Within transition-state theory on HSE06-D3(BJ)//r2SCAN+rVV10, the reaction Ru(PhEt)(Et-chd) → Ru(PhEt)* + Et-chd (Ru(PhEt)(Et-chd) = (1-ethyl-1,4-cyclohexadiene)(ethylbenzene)ruthenium) on Cu2O(100) with 5.6 bridging OH per 100 Å² (model for the native oxide on copper) (surface cell area 1.43 nm², p = 10 Pa) (remark: r2SCAN+rVV10 missed its lab check on sticking probabilities; a higher saddle may lie on the way; a lower path may exist; crowded by its periodic images; with estimated vibrations) is found to have an Arrhenius parameter Ea for the rate constant from the adsorbed state at 250 °C of 2.46 eV and a log10(k/s⁻¹) from the adsorbed state at 250 °C of -11.5.

Within DD-PBE0, oxygen interstitial defect in amorphous In-Ga-Zn oxide of metal composition In:Ga:Zn = 1:3:2 (peroxide-type site, coordination in charge state 0: O_a (Ga 1.87 Å, Zn 2.06 Å, Zn 2.44 Å), O_b (Zn 1.94 Å, Zn 1.99 Å)) (remark: a learned potential made the glass; not checked against measurements, and a related check on crystals missed; one site in one model) is found to have a transition level (0/2−) below Ec of 1.56 eV and a transition level (0/2−) above Ev of 2.42 eV.

The [1-10] step on the (110) surface of RuAl in Pm-3m, cubic (stepped (2 2 -1) surface, terraces 6.0 Å across, non-reconstructed one-layer step, edge termination of second-lowest PBEsol formation energy with chemical potentials halfway between their limits, most undercoordinated atom Ru (7 neighbors), depleted in Al by 0.5 atoms per repeat length relative to bulk and terraces, values for the Al with 11 neighbors inside a 3.09 Å radius) was studied in DFT-PBEsol, where its displacement Δz from the ideal bulk site along the outward normal of the vicinal surface equals -0.02 Å and its mean bond strain with respect to the bulk crystal equals -0.7 %.

Within HSE06 (partly with r2SCAN force constants) + T-matrix and Boltzmann transport, a substitutional tungsten impurity at the silicon site (W_Si) in zinc-blende Ge0.5Si0.5 (1×10²⁰ neutral defects per cm³, each with 2 unpaired electrons, host modeled as ordered) (remark: the same calculation in r2SCAN missed its lab check; leaves out scattering by the defect's spin or reorientation; from a small supercell, whose images affect the defect strongly; the real, disordered material conducts heat much less well) is found to have an average phonon-defect scattering rate at 0.5 THz of 0.066 ns⁻¹, an average phonon-defect scattering rate at 1 THz of 1.5 ns⁻¹, an average phonon-defect scattering rate at 1.5 THz of 22 ns⁻¹, an average phonon-defect scattering rate at 2 THz of 290 ns⁻¹, an average phonon-defect scattering rate at 3 THz of 110 ns⁻¹ and an average phonon-defect scattering rate at 4 THz of 78 ns⁻¹.

Within PBEsol on r2SCAN+rVV10 geometries, O dopant on the N sublattice at the (21-30)-plane 180° domain wall in wurtzite AlN (IDB* with kinks every 2½ cells, wall stepping by motion of these kinks, +4% biaxial strain perpendicular to the polar axis, charge state +1, one defect per 83 Å² of wall area) (remark: not checked against measurements; uncorrected for its images' field, which can attract the wall) is found to have a defect binding energy at the domain wall, where positive values favor binding of 0.097 eV and a magnitude of the defect energy difference between the two domains of 0.000 eV.

Within PBEsol (partly with r2SCAN force constants) + T-matrix and Boltzmann transport, a substitutional tin impurity at the aluminum site (Sn_Al) in sapphire (Al2O3) (defects of charge +1 at 1×10²⁰ cm⁻³, no scattering by free electrons or holes, mean over crystal directions) (remark: the same calculation in r2SCAN missed its lab check on dopants that give free carriers; the defect's scattering is probably a little low) is found to have a κ_lat at 300 K with the defect modeled as a pure force-constant perturbation of 33.9 W/(m K).

the gas-phase ion-pair formation e⁻ + ReO2(OMe) → ReO2⁻ + OCH3⁺ (rearranged) + e⁻ was studied in PBE0-D3(BJ)//ωB97X-D3(BJ) (remark: not checked against measurements), where its thermochemical onset at 0 K equals 9.63 eV.

Within rev-vdW-DF2, the reaction CH3NHCHCH2* → CH3NHCCH2* + H* on Rh(111) (remark: not checked against measurements) is found to have a ΔE_rxn (species adsorbed separately) of -0.01 eV.

Within harmonic transition-state theory on optB88-vdW//rev-vdW-DF2, RuO* + * → Ru* + O* on Ru(0001), with * a surface site (remark: the same calculation in rev-vdW-DF2 missed its lab check on barriers) is found to have a decadic logarithm of the forward rate coefficient in s⁻¹ at 200 °C of 8.8, a decadic logarithm of the forward rate coefficient in s⁻¹ at 300 °C of 9.4, a decadic logarithm of the forward rate coefficient in s⁻¹ at 400 °C of 9.8 and a log10 of the reverse rate constant in s⁻¹ at 300 °C, per site at unit coverages of 5.7.

Within r2SCAN with semicore states, an O atom (bonded to 1 Ga and 3 Zn at 1.90 to 2.08 Å) in amorphous gallium zinc oxide with an atomic Ga:Zn ratio of 2:1 (no defects, quench #2) (remark: such values missed their lab check; a learned potential made the glass; the sign means little, as η is near 1) is found to have a ¹⁷O quadrupolar coupling constant C_Q of -2.58 MHz.

a pair of neutral Y and Ag atoms in vacuum (lowest electronic state found, head-on collision, vs. center-of-mass energy) was studied in scalar-relativistic MP2 (remark: not checked against measurements; less sure, as one determinant describes the pair poorly), where its r_min(E = 30 eV) equals 1.429 Å.

polar Pca2₁ ZrO2 containing Sb on 12.5% of cation sites together with compensating O-site vacancies on 3.12% of O sites (cell and ions relaxed to zero stress, single Zr28Sb4O62 SQS cell) was studied in r2SCAN+rVV10 (remark: not checked against measurements), where its mean optical dielectric constant equals 5.24.

Within DFT-PBEsol, tetragonal (P42/nmc) HfO2 with Al on 6.25% of the cation sites, Y on 6.25% of the cation sites and compensating vacancies on 3.12% of the O sites (stress-free, one quasi-random Hf28Al2Y2O62 cell) (remark: not checked against measurements; the tetragonal cell is distorted, and is tetragonal only on average) is found to have a calculated Eg (counting any defect levels) of 4.21 eV.

Within scalar-relativistic r2SCAN, a pair of neutral S and Zr atoms in vacuum (sign convention: + for a positive Zr end, state: lowest found) is found to have a μ at 0.2 Å separation of 0.09 D, a μ at 0.25 Å separation of -1.00 D, a μ at 0.3 Å separation of -2.39 D, a μ at 0.35 Å separation of -3.51 D, a μ at 0.4 Å separation of -1.17 D and a μ at 0.45 Å separation of 2.53 D.

Within DFT-r2SCAN, a Ga atom (with a share of the trapped electrons; neighbours O at 1.84, 1.86 and 1.92 Å; nearest metal In at 2.59 Å; 2.91 Å from the defect) at an O vacancy holding one H (charge -1; as H on metal; the missing O was bonded to 3 Ga; nearest metals Ga at 1.8 Å, Ga at 2.0 Å, Ga at 2.3 Å, In at 2.8 Å and Ga at 2.9 Å) in amorphous In-Ga-Zn oxide (In:Ga:Zn = 1:4:1) (remark: a learned potential made the glass; metals trap two of the electrons, and in HSE06 such forms are almost never as stable as charge +1; includes a lasting rearrangement of the glass) is found to have a change in atomic-sphere s occupancy Δns (same atom, with the defect minus without) of 0.10.

the tantalum (110) surface with a quarter of its top-layer atoms replaced by indium was studied in r2SCAN+rVV10 (remark: the added element's arrangement is assumed), where its E_vac − EF equals 4.57 eV.

Within ωB97M-V//ωB97X-D3(BJ), anion dissociation (AlCl3⁻ → AlCl2 + Cl⁻, gas phase) (remark: not checked against measurements) is found to have a ΔE of dissociation at 0 K of 2.66 eV.

monoclinic (P21/c) ZrO2 where Gd and Ge occupy 12.5% and 6.25% of the cation sites and compensating vacancies occupy 3.12% of the O sites (cell and ions relaxed to zero stress, single Zr26Gd4Ge2O62 SQS cell) was studied in DFT (LDA) (remark: not checked against measurements), where its smallest pseudocubic lattice constant equals 5.117 Å, its intermediate-length cell edge in the pseudocubic setting equals 5.153 Å and its largest of the three pseudocubic cell lengths equals 5.317 Å.

the removal of one hydrogen atom from an isolated AlHF2 molecule to leave AlF2 was studied in CCSD(T)//ωB97X-D3(BJ) (remark: not checked against measurements), where its bond strength (BDE, 0 K) equals 3.67 eV.

HF adsorbed on hydroxylated monoclinic HfO2(-111), with 2.3 terminal OH and 2.3 bridging OH per nm² (coverage 0.76 per nm², intact) was studied in RPA@PBEsol//r2SCAN+rVV10 (remark: not checked against measurements; at best metastable, as a reacted form is lower in r2SCAN+rVV10), where its ΔE_ads (negative means binding) equals -0.54 eV.

The reaction Ti-O + NH3 → Ti-NH2 + H-O of one molecule with one Ti-O bond in a-TiO2 (representative scissile bond of 2.02 Å, attacked Ti center 6-fold coordinated by O, departing O 3-fold by Ti, angled 109° and 129° from that bond) was studied in transition-state theory on r2SCAN+rVV10 (remark: not checked against measurements; a learned potential made the glass; other bonds change too; the search is unsure in glasses with a metal; rough, as the saddle's unstable mode wasn't resolved; the attacked bond doesn't fully break; no tunnelling or back reaction), where its log₁₀ of the elementary-step rate constant in s⁻¹ once the molecule has reached the bond, at 400 °C equals 7.1, its log10 per-bond rate (s⁻¹, equilibrated with 1 bar of gas, 400 °C) equals -13.9, its log₁₀ of the elementary-step rate constant in s⁻¹ once the molecule has reached the bond, at 900 °C equals 9.8 and its log10 per-bond rate (s⁻¹, equilibrated with 1 bar of gas, 900 °C) equals -6.0.

Within ωB97M-V//ωB97X-D3(BJ), gaseous InH(NMe3) (name: hydrido(trimethylamine)indium) is found to have a 2S+1 (ground state) of 1.

Within rev-vdW-DF2//r2SCAN+rVV10, the reaction Ru(tmm)(CO)3 → Ru(tmm)(CO)2* + CO* (Ru(tmm)(CO)3 = tricarbonyl(trimethylenemethane)ruthenium) at a full inhibitor layer of ethanol (bound by EtOH → C2H5O* + ½ H2; 4.2 per nm²) on bare Pt(111) (1.67 nm² cell) (remark: not checked against measurements; the reference layer relaxed to a lower form) is found to have a reaction energy before product desorption, relative to the separated reactants of 0.14 eV.

Within DFT-PBEsol, w-GaN:Y with Y at 16.7% of cation sites ((0001) film, in-plane biaxial strain 0%, a single quasi-random Ga40Y8N48 configuration, best (lowest) unconstrained path found for reversing P in 48 f.u.) (remark: not checked against measurements) is found to have a ferroelectric switching barrier of 89.8 meV per formula unit.